Ru(dmbd)(CO)3 adsorbed on Al-terminated RuAl(100) precovered with 1.9 CH3CH(CH2)CH3 per nm², 1.61 nm² cell, dmbd: 2,3-dimethylbutadiene by optB88-vdW//rev-vdW-DF2 (remark: the same calculation in rev-vdW-DF2 missed its lab check on clean surfaces) => binding energy to the surface (negative if bound) -1.73 eV, coverage-induced change in adsorption energy from the clean surface (positive if weaker) -0.29 eV
hydrogen loss from adsorbed CH3CH(CH3)OH (CH3CH(CH3)OH* → CH3C(CH3)OH* + H*) on the Ir(111) slab carrying 1.9 preadsorbed C5H4Me groups per nm², 1.61 nm² surface supercell by rev-vdW-DF2 (remark: this method missed its lab check on clean surfaces' barriers) => forward activation barrier from the adsorbed reactant 0.72 eV
hydroxylated monoclinic HfO2 (001) with a bridging OH density of 7.6 nm⁻², reaction O-H* + O-Si(SiCl3)Cl2* → (O)2Si(SiCl3)Cl* + HCl (later ligand exchange; following O-H* + Si2Cl6 → O-Si(SiCl3)Cl2* + HCl; the grafted Si is bonded to two O and one OH of the surface; SiCl3 = trichlorosilyl), 1.06 nm² surface cell by rev-vdW-DF2//r²SCAN+rVV10 (remark: not checked against measurements) => reaction energy to the separated products 1.67 eV, E_rxn to the separated products, at the best site found 0.71 eV
gaseous In(NH2)3, name: triamidoindium by binary-encounter-Bethe (BEB) theory on G0W0 levels//ωB97X-D3(BJ) (remark: this method missed its lab check) => peak value of the total electron ionisation cross-section Q_ion 13.2 Å²
4H-SiC(0001) with one H on each top Si atom, after adsorbing 12.2 H per nm², reaction H(g) → H(surface), surface unit cell of 0.98 nm² by HSE06//r²SCAN+rVV10 (remark: r2SCAN+rVV10 missed its lab check on metals; a rebuilt layer, which a real surface needn't reach; on the hexagonally stacked one of this polytype's two terraces) => ΔEr averaged over coverage from 0 to this value -2.11 eV
nonpolar orthorhombic Pbcn HfO2 co-doped with 3.12% Y on the cation sublattice and 1.56% H on the anion sublattice, zero pressure, one Hf31YO63H SQS by r²SCAN+rVV10 => ECN of H 2.9, average bond length of H 2.122 Å
O-site N near the a-Al2O3/a-InGa3Zn2O8 interface, 1.2 Å from interface 1 in a-Al2O3, coordinated by 2 Al and 1 Ga by TASK (remark: one site in one model; the glass itself may hold the carrier; the same calculation in HSE06 missed its lab check) => ε(0/-1) − E_VBM, a-InGa3Zn2O8 0.99 eV
quartz (silica) (P3_221), Al_Si–Mg_Si center, charge-state-specific ground-state geometry by HSE06 hybrid DFT (remark: depends on the cell's size; not checked against measurements) => ΔE^f (q = -1, EF = Ev, hydrostatic, ΔV/V0 = -1.5%) 107 meV, ΔE^f (q = -1, EF = Ev, hydrostatic, ΔV/V0 = +1.5%) -112 meV, change in defect formation energy at -2% biaxial strain in the (001) plane for charge state -1, with the Fermi level at the VBM 367 meV, change in defect formation energy at +2% biaxial strain in the (001) plane for charge state -1, with the Fermi level at the VBM -413 meV, formation energy at -1% strain under [100] uniaxial stress relative to the unstrained crystal, charge state -1, energetically most favourable orientation, Fermi level at the valence band maximum 35 meV, formation energy at +1% strain under [100] uniaxial stress relative to the unstrained crystal, charge state -1, energetically most favourable orientation, Fermi level at the valence band maximum -143 meV
amorphous InGaZnO_x (In/Ga/Zn molar ratio 3/1/2), Zn atom (bonded to 5 O; to 6 O without the defect; 3.79 Å from the defect) at an O vacancy holding one H (charge -1; as H on metal; the missing O was bonded to 3 In; nearest metals In at 1.9 Å, In at 2.2 Å, In at 2.2 Å, Zn at 3.5 Å and Zn at 3.5 Å) by r2SCAN meta-GGA (remark: such values missed their lab check; a learned potential made the glass; it may ionize in a larger cell; metals trap two of the electrons, and in HSE06 such forms are almost never as stable as charge +1; includes a lasting rearrangement of the glass) => zinc-67 quadrupolar coupling C_Q 21.3 MHz, η (EFG) 0.49
a Si dangling bond (backed by two C and one N) with P in place of the Si near the interface of nitrided SiO2 on 4H-SiC(11-20), 0.7 Å into the 4H-SiC from interface 1 by HSE06 hybrid DFT (remark: one site in one model; this method missed its lab check) => Fermi contact term of the P-31 hyperfine interaction on the highest-spin-density atom, charge state -1 319.8 MHz
C (Fd-3m), Rh on C's site, charge -1, atom: C with 3 C at 1.43 to 1.51 Å and 1 Rh at 1.83 Å, 1.8 Å from the defect by r²SCAN ΔSCF (remark: such values missed their lab check; the ground state's spin is unsure; one k-point can split like atoms by about 0.3 eV) => C 1s binding energy shift with respect to the pristine bulk -3.44 eV, initial-state contribution to the C 1s core-level shift relative to the perfect crystal -2.98 eV, ΔEB(C 1s) due to final-state effects (vs. the pristine host) -0.46 eV
amorphous In-Zn-O with In:Zn = 1:3, In atom (bonded to 5 O; 3.64 Å from the defect) at an O vacancy holding one H (charge +1; as H on metal; the missing O was bonded to 3 In and 1 Zn; nearest metals In at 2.0 Å, In at 2.3 Å, Zn at 2.6 Å, In at 2.7 Å and In at 3.6 Å) by LAK on r²SCAN geometries (remark: such values missed their lab check, which had only other elements; a learned potential made the glass) => nuclear quadrupole interaction constant C_Q(¹¹⁵In) 308 MHz